First-principles data

MoBr4 adsorbate on a tetragonal MoSi2(112) slab with Si termination and a pre-existing Cl adlayer of 8.1 atoms nm⁻², 1.24 nm² cell by rev-vdW-DF2 (remark: the surface itself rearranges; the layer has a lower arrangement that the search missed; may include a further rebuilding of the surface) => net Bader charge of the adsorbate 0.16 e, adsorption-induced work function change 0.00 eV, wavenumber of the stiffest harmonic adsorbate mode 313 cm⁻¹
WF6 adsorbed on clean zinc-blende ZnS(110), coverage 0.82 per nm², intact by r2SCAN+rVV10 => net Bader charge of the adsorbate -0.31 e, adsorbate-induced shift of the vacuum level 0.29 eV
SiH3CH3 adsorbed on Si-terminated Mo3Si(110) precovered with 17.7 F per nm², 1.35 nm² cell by rev-vdW-DF2 (remark: the surface itself rearranges) => net Bader charge of the adsorbate 0.03 e, adsorption-induced work function change -0.01 eV, wavenumber of the stiffest harmonic adsorbate mode 3035 cm⁻¹
CH3 adsorbed on the mixed cobalt/silicon-terminated (100) face of CoSi already covered with 3.4 CO species per square nanometer, 1.17 nm² cell by rev-vdW-DF2 => net Bader charge of the adsorbate -0.62 e, adsorption-induced work function change -0.15 eV, wavenumber of the stiffest harmonic adsorbate mode 3041 cm⁻¹
HCO adsorbed on F-precovered Rh(111) with 9.9 F atoms per nm², 1.01 nm² cell by rev-vdW-DF2 => net Bader charge of the adsorbate 0.06 e, adsorption-induced work function change -0.40 eV, wavenumber of the stiffest harmonic adsorbate mode 2903 cm⁻¹
AlMe2(OiPr) adsorbed on hydroxylated bixbyite In2O3(111), with 3.4 bridging OH per nm², coverage 0.56 per nm², intact by r2SCAN+rVV10 => net Bader charge of the adsorbate 0.09 e, adsorbate-induced shift of the vacuum level 0.25 eV
Al(CH3)2Cl adsorbed on Al-terminated θ-CuAl2(001) precovered with 1.1 iPr-amd per nm², 1.83 nm² cell, iPr-amd: N,N'-diisopropylacetamidinate by rev-vdW-DF2 => net Bader charge of the adsorbate -0.50 e, adsorption-induced work function change 0.20 eV, wavenumber of the stiffest harmonic adsorbate mode 3036 cm⁻¹
Hf(CH3O)(MeCp)2(CH2) adsorbed on Hf/N-terminated HfN(100) by rev-vdW-DF2 => net Bader charge of the adsorbate -0.82 e, change in work function due to adsorption of one adsorbate per 1.54 nm² -0.45 eV, wavenumber of the stiffest harmonic adsorbate mode 3173 cm⁻¹
iPrOH adsorbed on GaN(0001), with NH2 on three in four of the top Ga atoms and NH3 on the rest, coverage 0.95 per nm², intact by r2SCAN+rVV10 (remark: the slab has an unscreened polarization field) => net Bader charge of the adsorbate -0.05 e, adsorbate-induced shift of the vacuum level 0.06 eV
WF6 on the α-cristobalite SiO2(101) facet with 4.9 OCH3 moieties per nm², coverage 0.61 per nm², intact by r2SCAN+rVV10 => net Bader charge of the adsorbate -0.03 e, adsorbate-induced shift of the vacuum level 0.27 eV
CH3CH(CH3)O(ads) on the mixed Si–Ti termination of C54-TiSi2(131) (unit cell edges a < b < c) by rev-vdW-DF2 => net Bader charge of the adsorbate -0.52 e, change in work function due to adsorption of one adsorbate per 1.11 nm² -0.24 eV, wavenumber of the stiffest harmonic adsorbate mode 3020 cm⁻¹
O2 adsorbed on bare TiC(100), coverage 0.82 per nm², intact by r2SCAN+rVV10 (remark: at best metastable, as a reacted form is lower in r2SCAN+rVV10) => net Bader charge of the adsorbate -1.00 e, work function change upon adsorption 0.70 eV, adsorbate magnetic moment, Hirshfeld spin analysis, magnitude 0.00 μ_B
HCOOH adsorbed on a free monolayer of h-BN, coverage 0.74 per nm², intact by r2SCAN+rVV10 => net Bader charge of the adsorbate -0.03 e, adsorbate-induced shift of the vacuum level 0.03 eV
HCOO on the (0001) surface of ruthenium precovered with 2.0 CH2CHCHCH2 species per nm², 1.02 nm² cell by rev-vdW-DF2 => net Bader charge of the adsorbate -0.65 e, adsorption-induced work function change -0.14 eV, wavenumber of the stiffest harmonic adsorbate mode 2916 cm⁻¹
Zr(NEtMe)4 adsorbed on bare TiN(111), ending in Ti, coverage 0.68 per nm², intact by r2SCAN+rVV10 (remark: the slab's magnetism is unchecked; the slab's magnetism is probably much exaggerated; at best metastable, as a reacted form is lower in r2SCAN+rVV10) => net Bader charge of the adsorbate -1.15 e, work function change upon adsorption -1.57 eV, adsorbate magnetic moment, Hirshfeld spin analysis, magnitude 0.68 μ_B
cyclo[CCHCHCHCH] adsorbed on Al-terminated γ-TiAl(110) precovered with 15.3 Al per nm², 1.37 nm² cell by rev-vdW-DF2 => net Bader charge of the adsorbate -1.57 e, adsorption-induced work function change -0.19 eV, wavenumber of the stiffest harmonic adsorbate mode 3136 cm⁻¹
cyclo-CH2CH2CH2CH2CH2CH2CH2CH_ads at the Ir(100) surface by rev-vdW-DF2 => net Bader charge of the adsorbate 0.05 e, change in work function due to adsorption of one adsorbate per 1.19 nm² -0.92 eV, wavenumber of the stiffest harmonic adsorbate mode 2968 cm⁻¹
CO adsorbed on (110)-oriented, Al/Ni-terminated NiAl after predeposition of 12.8 Al atoms per nm², 0.94 nm² cell by rev-vdW-DF2 (remark: the surface itself rearranges) => net Bader charge of the adsorbate -2.90 e, adsorption-induced work function change 0.39 eV, wavenumber of the stiffest harmonic adsorbate mode 942 cm⁻¹
NH3 adsorbed on the (110) face of molybdenum with an existing adlayer of 2.3 acac/nm², 1.75 nm² cell, acac: acetylacetonate by rev-vdW-DF2 (remark: the layer has a lower arrangement that the search missed) => net Bader charge of the adsorbate 0.09 e, adsorption-induced work function change -0.15 eV, wavenumber of the stiffest harmonic adsorbate mode 3426 cm⁻¹
H2* on NiSi2(111) (Si-terminated) with 9.5 Cl per nm² pre-adsorbed, 1.15 nm² cell by rev-vdW-DF2 (remark: the surface itself rearranges) => net Bader charge of the adsorbate 0.00 e, adsorption-induced work function change 0.00 eV, wavenumber of the stiffest harmonic adsorbate mode 4290 cm⁻¹
CH3N(CH3)CH2CH2NCH on Al-terminated Ni2Al3(10-11) by rev-vdW-DF2 => net Bader charge of the adsorbate -2.39 e, change in work function due to adsorption of one adsorbate per 1.21 nm² -0.99 eV, wavenumber of the stiffest harmonic adsorbate mode 3022 cm⁻¹
atomic H adsorbed on Al/Cu-terminated η2-CuAl(001) (axes b < c < a) by rev-vdW-DF2 => net Bader charge of the adsorbate -0.71 e, change in work function due to adsorption of one adsorbate per 1.23 nm² 0.24 eV, wavenumber of the stiffest harmonic adsorbate mode 1761 cm⁻¹
octafluorocyclobutane adsorbed on fluorinated rutile TiO2(110), with 5.2 terminal F and 5.2 bridging F per nm², coverage 0.87 per nm², intact by r2SCAN+rVV10 (remark: the surface is metastable, as it has a lower form) => net Bader charge of the adsorbate 0.00 e, adsorbate-induced shift of the vacuum level -0.10 eV
SiHI2 adsorbed on Si-terminated MnP-type RhSi(011) (axes b < a < c) precovered with 4.4 PF3 per nm², 1.58 nm² cell by rev-vdW-DF2 => net Bader charge of the adsorbate 0.09 e, adsorption-induced work function change -0.09 eV, wavenumber of the stiffest harmonic adsorbate mode 2182 cm⁻¹
CoCp(CO)2 adsorbed on Si-terminated CoSi2(111) precovered with 8.1 Cl per nm², 1.49 nm² cell by rev-vdW-DF2 (remark: the surface itself rearranges) => net Bader charge of the adsorbate 0.20 e, adsorption-induced work function change -0.84 eV, wavenumber of the stiffest harmonic adsorbate mode 3165 cm⁻¹
SiMe3(NHSiMe3) adsorbed on bare monoclinic HfO2(001), coverage 0.95 per nm², intact by r2SCAN+rVV10 (remark: the surface is metastable, as it has a lower form; at best metastable, as a reacted form is lower in r2SCAN+rVV10; a bond of the surface opens) => net Bader charge of the adsorbate 0.06 e, adsorbate-induced shift of the vacuum level -0.74 eV
CH4 adsorbed on the clean α-Al2O3(1-102) surface, coverage 0.82 per nm², intact by r2SCAN+rVV10 => net Bader charge of the adsorbate -0.01 e, adsorbate-induced shift of the vacuum level -0.20 eV
dicobalt hexacarbonyl tert-butylacetylene adsorbed on Ge(100)-(2×1), with one OH and one H on each dimer, and every OH on the same side of the row, coverage 0.78 per nm², intact by r2SCAN+rVV10 => net Bader charge of the adsorbate -0.03 e, adsorbate-induced shift of the vacuum level 0.12 eV
cyclo[C(CH3)CH2CH2CHCH] on the Al-terminated D0₂₃-ZrAl3 (110) facet by rev-vdW-DF2 => net Bader charge of the adsorbate -0.78 e, change in work function due to adsorption of one adsorbate per 1.47 nm² -0.42 eV, wavenumber of the stiffest harmonic adsorbate mode 3056 cm⁻¹
O3 adsorbed on H-terminated diamond(111) (one H per surface C), coverage 1.14 per nm², intact by r2SCAN+rVV10 (remark: the gap nearly closes, so it's sensitive to the cell and method) => net Bader charge of the adsorbate -0.41 e, adsorbate-induced shift of the vacuum level 1.52 eV, adsorbate magnetic moment, Hirshfeld spin analysis, magnitude 0.40 μ_B
IrCl(CO)3 adsorbed on the H-precovered (7.8 nm⁻²), Al/Ir-terminated IrAl(110) surface, 1.02 nm² cell by rev-vdW-DF2 (remark: a bond is so stretched that an adsorbate may be little more than its pieces; an adsorbed state may be short-lived) => net Bader charge of the adsorbate -1.29 e, adsorption-induced work function change 0.57 eV, wavenumber of the stiffest harmonic adsorbate mode 2014 cm⁻¹
TaCl5 on hydroxyl-covered wurtzite ZnO (10-10) with μ1-OH, bridging OH and H2O densities of 3.0, 3.0 and 3.0 nm⁻², respectively, coverage 0.75 per nm², intact by r2SCAN+rVV10 (remark: a bond of the surface opens) => net Bader charge of the adsorbate -0.43 e, adsorbate-induced shift of the vacuum level 1.44 eV